Simulation summary

Within DFT (PBEsol), a single Cr adatom on Au(111) (remark: the same calculation in r2SCAN+rVV10 missed its lab check on barriers) is found to have an adatom migration barrier for hopping in the most favorable direction of 0.077 eV.